DFT results

We ran LDA on Cd3MgS3Se (R3m) and found that its volume is 24 Å³ per atom. When WRuIrCu (Pmmm) is calculated with r²SCAN+rVV10, the volume is 14 Å³ per atom. We ran r2SCAN on Mg3RhGa2 (Immm) and found that its volume is 18 Å³ per atom. We ran vdW-DF2 on Ba2LaTaO6 (C2/m) (-2% biaxial strain in the (001) plane) and found that its volume is 17 Å³ per atom. When Co3PtN (Pm-3m, #221) (+1% isotropic strain within the (001) plane) is calculated with HSE06, the volume is 11 Å³ per atom. We ran BEEF-vdW on HfSe (P4/nmm, #129) and found that its volume is 21 Å³ per atom. We ran r2SCAN on MgCd3Zn2Se6 (P3m1, #156) (+2.4% isotropic strain within the (11-20) plane) and found that its volume is 27 Å³ per atom. When YMn2O6 (P-31m, #162) is calculated with BEEF-vdW, the volume is 12 Å³ per atom.